DFT results

CaCuGaPd [No. 160], neutral antisite Pd on the Ca sublattice, vs. pure elements, 32 atoms/cell; PET-OMat-S (machine-learned potential); defect formation enthalpy ΔHf: 1.93 eV
Hg2S6SeZn5 [No. 1], neutral missing Hg atom (next to 4 S), vs. pure elements, 28 atoms/cell; PBEsol+D3(BJ) (remark: doubtful: it includes the strain energy of another functional's geometry); defect formation enthalpy ΔHf: 2.94 eV
Sr3Ca2Al5Sn [P-6m2], neutral Sr vacancy (5-fold site), 33-atom cell, from the pure elements; DFT (r2SCAN); defect formation enthalpy ΔHf: 2.41 eV
BaBiHgNa [No. 216], neutral missing Na atom, vs. pure elements, 32 atoms/cell; PET-MAD-S 1.6 (machine-learned potential); defect formation enthalpy ΔHf: 1.28 eV
Mg2S5TeZn4 [No. 143], neutral antisite Zn on the Mg sublattice (4-fold site), vs. pure elements, 36 atoms/cell; DFT (PBEsol); defect formation enthalpy ΔHf: 1.25 eV
BaMn2Sn2 [I4/mmm], neutral Sn vacancy, 25-atom cell, from the pure elements; DFT (PBEsol); defect formation enthalpy ΔHf: 1.97 eV
BeCdHg6Se8 [No. 111], neutral missing Se atom (next to 1 Be), vs. pure elements, 32 atoms/cell; DFT (PBEsol); defect formation enthalpy ΔHf: 1.65 eV
SrMg7Al5 [Cm], neutral Mg vacancy (next to 5 Al, 5 Mg and 2 Sr), 26-atom cell, from the pure elements; optPBE-vdW (remark: doubtful: it includes the strain energy of another functional's geometry); defect formation enthalpy ΔHf: 0.68 eV